{"formula": "Pd2PtFe9", "sg": "P4/mmm", "case": "-1% (001) biaxial strain", "xc": "GGA-PBEsol", "density of states within about 0.4 eV of the Fermi energy [states/eV per atom]": 1.145, "spin polarization near the Fermi level [%]": -44.44, "largest single-site spin moment (m_max) [μB]": 2.683, "energy relative to the unstrained structure [meV/atom]": 0.749, "avg. in-plane stress (+ = tension) [GPa]": -1.038}